Simulation summary

compound, space group, functional, m*_DOS (electrons) [m_e], conduction-band effective DOS at 300 K [cm^-3], spacing of the two lowest CBs [eV], hole mass [m_e], hole DOS mass m_dh [m_e], effective density of states in the valence band at 300 K [cm^-3]
MgBeH4, I41/amd, r²SCAN, 1.2, 3.3e+19, 0.46, 0.90, 1.5, 4.6e+19
yttrium indium sulfide (YInS3), "R-3, no. 148", r²SCAN, 3.9, 1.9e+20, 0.36, 1.2, 7.0, 4.7e+20